{"compound": "monoclinic Au9Ti24N16", "space_group": "No. 8", "method": "r2SCAN", "heat of formation [eV atom⁻¹]": -1.44}
{"compound": "rhombohedral Ho14Si4As13", "space_group": "No. 166", "system": "NM calculation", "method": "r2SCAN", "heat of formation [eV atom⁻¹]": -1.52}
{"compound": "Cd4ZnBe3S8", "space_group": "Pc", "method": "r2SCAN+rVV10", "heat of formation [eV atom⁻¹]": -0.95}
{"compound": "hexagonal TiBeSi", "space_group": "No. 194", "method": "r2SCAN", "heat of formation [eV atom⁻¹]": -0.55}
{"compound": "LaPt3Be2", "space_group": "P6/mmm", "method": "r2SCAN", "heat of formation [eV atom⁻¹]": -1.02}
{"compound": "rhombohedral CaTa4C5", "space_group": "No. 166", "method": "PBEsol", "heat of formation [eV atom⁻¹]": -0.48}
{"compound": "KBa16Ag15Sb15P", "space_group": "P-6m2", "method": "HSEsol", "heat of formation [eV atom⁻¹]": -0.89}
{"compound": "orthorhombic GeO2", "space_group": "No. 70", "method": "HSE06", "heat of formation [eV atom⁻¹]": -1.64, "expt.": "GeO2 (phase not stated): formation enthalpy = -580 kJ/mol (298 K)"}
{"compound": "defect chalcopyrite HgAl2S4", "method": "r2SCAN", "heat of formation [eV atom⁻¹]": -0.99}
{"compound": "orthorhombic ZnBeSe2", "space_group": "No. 33", "method": "r2SCAN", "heat of formation [eV atom⁻¹]": -0.88}
{"compound": "rhombohedral Ca7GeNb8F48", "space_group": "No. 160", "method": "r2SCAN", "heat of formation [eV atom⁻¹]": -3.52}
{"compound": "rhombohedral Zr16N17", "space_group": "No. 166", "method": "r2SCAN", "heat of formation [eV atom⁻¹]": -1.88}
{"compound": "Mg3Zn7F20", "space_group": "Cmmm", "method": "r2SCAN", "heat of formation [eV atom⁻¹]": -2.96}
{"compound": "hexagonal Hf3C2S", "space_group": "No. 194", "method": "r2SCAN", "heat of formation [eV atom⁻¹]": -1.36}
{"compound": "tetragonal Ta9S", "space_group": "No. 123", "method": "r2SCAN+D4", "heat of formation [eV atom⁻¹]": -0.06}
{"compound": "trigonal Mg3Ge2O5(OH)4", "space_group": "No. 157", "method": "r2SCAN+rVV10", "heat of formation [eV atom⁻¹]": -2.06}
{"compound": "tetragonal Pd5AlTe2", "space_group": "No. 139", "method": "r2SCAN", "heat of formation [eV atom⁻¹]": -0.37}
{"compound": "beta-La", "method": "r2SCAN+rVV10", "heat of formation [eV atom⁻¹]": 0.01}
{"compound": "monoclinic TiNb4Si2Sb", "space_group": "No. 12", "method": "r2SCAN", "heat of formation [eV atom⁻¹]": -0.66}
{"compound": "rhombohedral GaAlO2", "space_group": "No. 166", "method": "r2SCAN", "heat of formation [eV atom⁻¹]": -2.41}
{"compound": "triclinic Ca23YW7AtO48", "space_group": "No. 2", "method": "r2SCANh", "heat of formation [eV atom⁻¹]": -2.96}
{"compound": "hexagonal NaLaGd6Zr2N10", "space_group": "No. 187", "method": "r2SCAN", "heat of formation [eV atom⁻¹]": -1.66}
{"compound": "orthorhombic TaAsO4", "space_group": "No. 29", "method": "r2SCAN", "heat of formation [eV atom⁻¹]": -2.29}
{"compound": "CaLaAlSiN4", "space_group": "P21", "method": "HSE06", "heat of formation [eV atom⁻¹]": -1.29}